When CrN₅Zr₄ (#166) is calculated with MS2 (remark: doubtful: it includes the strain energy of another functional's geometry), the formation enthalpy is -1.62 eV atom⁻¹.
When ordered Zr₀.₅Hf₀.₅SeTe (#10) is calculated with vdW-DF3-opt1, the formation enthalpy is -1.11 eV atom⁻¹.
We ran DFT-PBEsol on GaAl3SbAs3 (P3m1) and found that its formation enthalpy is -0.29 eV atom⁻¹.
When Br₂Cl₂CrK₂ (#139) is calculated with PET-OMat-S (machine-learned potential), the formation enthalpy is -1.57 eV atom⁻¹.
When InPtZr (#189) is calculated with DFT-PBEsol, the formation enthalpy is -0.83 eV atom⁻¹.
When ordered Ga₀.₅Al₀.₅Bi (#186) is calculated with r2SCAN+D3(BJ), the formation enthalpy is 0.23 eV atom⁻¹.
We ran MACE-MPA-0 (machine-learned potential) on Li2GeO3 (Cmc21) and found that its formation enthalpy is -2.11 eV atom⁻¹.
When CoOs₃V₄ (#123) is calculated with DFT-r2SCAN (remark: doubtful: it includes the strain energy of another functional's geometry), the formation enthalpy is -0.30 eV atom⁻¹.
When AlGa₂In₃P₃Sb₃ (#157) is calculated with DFT-r2SCAN, the formation enthalpy is -0.31 eV atom⁻¹.
When AlAsPTl (#109) is calculated with MS-PBEl, the formation enthalpy is 0.04 eV atom⁻¹.
We ran PET-OMat-S (machine-learned potential) on Ge4SnSe2Te3 (R-3m) and found that its formation enthalpy is -0.17 eV atom⁻¹.
When AuInSe₃Zn (#8) is calculated with DFT-PBEsol, the formation enthalpy is -0.37 eV atom⁻¹.
We ran AM05 on ordered K₀.₅Na₀.₅NbSe₃ (#25) (remark: doubtful: it includes the strain energy of another functional's geometry) and found that its formation enthalpy is -0.70 eV atom⁻¹.
We ran DFT-r2SCAN on ordered Cd₀.₂₅Hg₀.₂₅Zn₀.₅S (#40) and found that its formation enthalpy is -0.71 eV atom⁻¹.
We ran DFT-r2SCAN on AuNi₃Sn₃ (#8) and found that its formation enthalpy is -0.12 eV atom⁻¹.
When Na2CuCl3 (I4/mmm) is calculated with DFT (LDA) (remark: doubtful: it includes the strain energy of another functional's geometry), the formation enthalpy is -1.37 eV atom⁻¹.
When AlSb (#63) is calculated with PET-OMAD-S (machine-learned potential), the formation enthalpy is 0.01 eV atom⁻¹. In the lab, AlSb (F-43m) shows a formation enthalpy of -12.034 kcal/mol (298 K).
We ran r2SCAN-L on AsKRb₂ (#194) (remark: doubtful: it includes the strain energy of another functional's geometry) and found that its formation enthalpy is -0.40 eV atom⁻¹.
When CrGaO₆V₂ (#146) is calculated with DFT-PBEsol, the formation enthalpy is -2.14 eV atom⁻¹.
We ran PET-MAD-S 1.6 (machine-learned potential) on CdPb₃S₃Se (#47) and found that its formation enthalpy is -0.67 eV atom⁻¹.
When TaNb2MoAs4 (Pmm2) is calculated with SCAN (remark: doubtful: it includes the strain energy of another functional's geometry), the formation enthalpy is -0.57 eV atom⁻¹.
We ran DFT-PBEsol on AgScTe₂ (#122) and found that its formation enthalpy is -0.59 eV atom⁻¹.
When Ag₂BiGaS₄ (#121) is calculated with MACE-MPA-0 (machine-learned potential), the formation enthalpy is -0.34 eV atom⁻¹.
We ran DFT-r2SCAN on Mg3HgAg2 (P4/mmm) and found that its formation enthalpy is -0.22 eV atom⁻¹.